First-principles data

ωB97M-V with measured sublimation enthalpies predicts that the reaction Ru(acac)3(g) + 3 HCHO(g) → Ru(s) + 27/4 C2H4(g) + 9/2 CO2(g) (acac: acetylacetonate) (remark: this method missed its lab check) has a heat of reaction at 298 K (ΔH) of -0.15 eV.

CCSD(T) with measured sublimation enthalpies predicts that the reaction MoO2I2(g) + H2(g) → Mo(s) + O2(g) + 2 HI(g) has a heat of reaction at 298 K (ΔH) of 4.57 eV.

CCSD(T) with measured sublimation enthalpies predicts that the reaction RhCp(CO)2(g) + 10 HCOOH(g) → Rh(s) + 17 CO(g) + 15/2 H2(g) + 5 H2O(g) has a heat of reaction at 298 K (ΔH) of 8.37 eV.

CCSD(T) with measured sublimation enthalpies and rev-vdW-DF2's formation energy of the solid gives the reaction MoI4(g) + 3/2 Si2H6(g) → MoSi2(s) + SiI4(g) + 9/2 H2(g) a heat of reaction at 298 K (ΔH) of -4.72 eV.

ωB97M(2) with measured sublimation enthalpies and rev-vdW-DF2's formation energy of the solid predicts that the reaction 2 NiCp2(g) + SiCl4(g) + 4 H2(g) → Ni2Si(s) + 4 CpH(g) + 4 HCl(g) (remark: the same calculation in ωB97M-V missed its lab check) has a heat of reaction at 298 K (ΔH) of 1.67 eV.

CCSD(T) with measured sublimation enthalpies gives the reaction Ir(Me-amd)(CO)2(g) + 1/2 H2O2(g) → Ir(s) + CH3NC(CH3)NCH2(g) + 2 CO(g) + H2O(g) (Me-amd: N,N'-dimethylacetamidinate) a heat of reaction at 298 K (ΔH) of 0.19 eV.

ωB97M(2) with measured sublimation enthalpies and rev-vdW-DF2's formation energy of the solid predicts that the reaction Sc(acac)3(g) + 3 [AlH(CH3)2]2(g) → Al3Sc(s) + 3 Al(acac)(CH3)2(g) + 6 CH4(g) (acac: acetylacetonate) (remark: the same calculation in ωB97M-V missed its lab check) has a heat of reaction at 298 K (ΔH) of -3.51 eV.